Computed values

Compound	Symmetry	System	Theory	Remark	Result
polar o-phase (Pca21) ZrO2 (111) film with 6 layers of metal ions and vacuum on both sides	-	polar c axis, 1×2 cell, 2 OH⁻ on the P+ face and 2 H⁺ on the P− face, 2 La_Zr + 1 V_O per 92 Å² cell, La in the outermost cation layer of the P+ face	r²SCAN+rVV10	not checked against measurements; sensitive to the arrangement of H	dopant-induced shift in the vacuum-level step ΔE_vac (P+ surface minus P− surface) -0.16 eV
monoclinic HfO2(-111), starting from the bare surface, with 2 Br put in place of O at 3.1 per nm²	-	recoil ejection of HfBr from the surface, HfBr (bridging ligands included) given a 27.44 eV kick normal to and out of the surface, 4 Hf-O, 1 Hf-Br and 1 Br-Hf bonds to the surface, Hf lying 2.50 Å below the top atom, 1.31 nm² lateral cell, 0 K, one MD run, desorbing fragment = kicked atoms with retained ligands, minus any that broke loose	r²SCAN molecular dynamics	-	force opposing the fragment's departure at 275.31 fs 1.55 eV/Å
AlRh	Pm-3m	I bound to the Al vacancy, I adjacent to 8 Rh and 6 Al	r²SCAN	rough, from a coarse k-mesh	relaxation volume 15.3 Å^3
zinc blende SiGe	-	Cr incorporated on the Si sublattice (Cr_Si), an ordered alloy, charge -1, spin 3/2, about C3v symmetry, nucleus: Ge with 3 Si at 2.37 to 2.40 Å and 1 Cr at 2.46 Å, 2.46 Å from the atom with the most spin, mean of 3 alike	r²SCAN on HSE06 geometries	may be spin-contaminated; the isotropic part lacks core polarization	⁷³Ge Fermi contact hyperfine interaction 23.9 MHz; ⁷³Ge anisotropic hf coupling A_aniso (A∥ = A_iso + 2A_aniso) 2.12 MHz
bare Cu(111)	-	O atom (bonded to C; O-C 1.14 Å) of intact adsorbed Ni(CO)4, coverage 1.14 per nm²	RPBE ΔSCF on r²SCAN+rVV10 geometries	its lab check passed, but had no case like this; a charge-transfer final state, so the main line may lie higher	O 1s binding energy (referenced to the Fermi level, calibrated to one measured line) 533.40 eV
bare 4H-SiC (11-20) slab	-	etch step CHF3(g) → CF2 (on 1 C and 1 Si) + F (on 1 Si) + H (on 1 C) (CHF3 breaking its C-F bond), periodic surface cell, 1.07 nm² in area	transition-state theory on r²SCAN+rVV10	not checked against measurements; other bonds change too	log10(rate/s⁻¹) per free site, from the gas at 1 Torr and 600 °C 4.1; log10 of the kinetic constant in s⁻¹ for the adsorbed molecule passing over the barrier at 25 °C 11.4; log10 of the kinetic constant in s⁻¹ for the adsorbed molecule passing over the barrier at 250 °C 11.9; log10 of the kinetic constant in s⁻¹ for the adsorbed molecule passing over the barrier at 600 °C 12.2
an extra F atom in amorphous Ta50C25N25	-	in one cell, at the most stable site, with nearby atoms Ta 2.24, Ta 2.25, Ta 2.27, Ta 2.52, N 2.57 Å away	r²SCAN	a most stable site has a host atom moved to another place, and a lower one may have been missed; a learned potential made the glass	F vibrational frequency (frozen host, lowest of three modes) 266 1/cm; frozen-host F vibrational frequency ν2 (second of three in ascending order) 310 1/cm; vibrational frequency ν_max of F (highest of 3 modes, fixed host) 315 1/cm
Ge(100)-(2×1), with one I on each dimer atom	-	etch step (*Ge)2(*GeI)GeI + H2O(g) → (*Ge)2GeI(OH) + *GeHI (H2O breaking the Ge-Ge dimer bond), 1.28 nm² cell	rev-vdW-DF2//r²SCAN+rVV10	not checked against measurements	ΔE_ads before reaction (negative if bound) -0.15 eV; reaction energy relative to the separated reactants 1.13 eV